Simulation summary

HSE06 run on SnCu₂TlBr₈ in P1̄ finished: computed band-gap energy = 0.92 eV
r2SCAN run on ZnSi₂P₃ in Imm2 finished: density of states at the Fermi level = 0.17 per eV per atom
r2SCAN run on YPd4In2Al in R-3m finished: optical reflectivity R at 450 nm = 40 %, optical reflectivity R at 550 nm = 41 %, optical reflectivity R at 633 nm = 67 %, optical reflectivity R at 650 nm = 69 %
r2SCAN run on KGdSe₂O₈ in P3̄m1 finished: μ_0M_s = 0.38 T
HSE06 run on RaGa2Te4 in I422 finished: computed direct band gap = 1.64 eV, computed band-gap energy (incl. SOC) = 1.01 eV, computed minimum vertical band gap in the presence of SOC = 1.61 eV
r2SCAN run on PtRb₂O₂ in I4/mmm finished: magnitude of the O quadrupole coupling constant = 0.158 MHz, maximum oxygen nuclear quadrupole resonance (NQR) frequency = 0.048 MHz
r²SCAN shifted to the HSE06 gap run on Sr6YSc(BO3)6 in R-3 finished: long-wavelength index of refraction = 1.72, electronic part of the relative permittivity (εel) = 2.95, n at 589 nm = 1.73, long-wavelength Δn = 0.012, Δn at 589 nm = 0.013, Abbe number = 62
r2SCAN run on InPbTlF₆ in Imma finished: minimum In–F interatomic distance = 2.05 Å, minimum Pb–F interatomic distance = 2.41 Å, minimum Tl–F interatomic distance = 2.86 Å
r2SCAN run on InIr₄Sr₂Ge₃ in P4̄m2 finished: bulk resistivity times mean free path along the axis where the product is largest = 36.2 ×10⁻¹⁶ Ω m²
r²SCAN+rVV10 run on LiRb₂GeBr₅ in Cmc2₁ finished: minimum Li–Br interatomic distance = 2.44 Å, minimum Ge–Br interatomic distance = 2.60 Å, minimum Rb–Br interatomic distance = 3.30 Å
r²SCAN+rVV10 run on GaInFr₂Cl₆ in Fm3̄m finished: average Fr Bader charge = 0.89 e, average In Bader charge = 1.70 e, average Ga Bader charge = 0.81 e, average Cl Bader charge = -0.72 e
r2SCAN run on Pd₄ScSr₂Sb₃ in P4̄m2 finished: zz component of the Sr electric-field-gradient tensor in its principal axis system = 2.15 ×10²¹ V/m², (Vxx − Vyy)/Vzz at the Sr site = 0.93, magnitude of the Sr quadrupole coupling constant = 15.9 MHz, maximum strontium nuclear quadrupole resonance (NQR) frequency = 2.45 MHz, zz component of the Sc electric-field-gradient tensor in its principal axis system = 2.42 ×10²¹ V/m², (Vxx − Vyy)/Vzz at the Sc site = 0.00
r²SCAN+U run on RhMn₂Sr₃O₉ in P3̄m1 finished: interband ε2 at 3 eV = 2.1, interband ε2 at 5 eV = 3.1
r2SCAN run on NiPuC₂ in Amm2 finished: number of electrons in occupied 2p states per C atom = 3.1, C 2p-band center vs. EF (occupied states) = -5.57 eV
r2SCAN run on TaFeNiAl in F-43m finished: ħω_p (intraband, unscreened) = 2.05 eV, lowest-energy plasmon = 19.43 eV, interband threshold energy Eib = 0.57 eV, αs (opaque sample) = 48 %, daylight transmission at 10 nm thickness = 22 %, interband ε2 averaged over 800–2500 nm = 21
r²SCAN+U shifted to the HSE06 gap run on FeCs₂F₅ in P4/mmm finished: long-wavelength index of refraction = 1.48, electronic part of the relative permittivity (εel) = 2.18, n at 589 nm = 1.49, long-wavelength Δn = 0.006, Δn at 589 nm = 0.007, Abbe number = 56